Simulation summary

Calculations on In$_2$GaBP$_4$ (Amm2, orthorhombic) with PET-OMat-S+D3(BJ) (machine-learned potential) yield an energy relative to the ordered Pmm2 structure of -19.38 meV atom⁻¹. With mBEEF, we obtain for Mg2HgZnSeTe3 (Amm2) (remark: doubtful: it includes the strain energy of another functional's geometry) an energy relative to the ordered Pmm2 structure of -25.84 meV atom⁻¹. Calculations on AlGaSSe2 (P1) with HSE06 yield an energy relative to the ordered Pmm2 structure of 0.829 meV atom⁻¹. With rVV10, we obtain for Ti2SSe3 (Cm) an energy relative to the ordered Pmm2 structure of -6.011 meV atom⁻¹.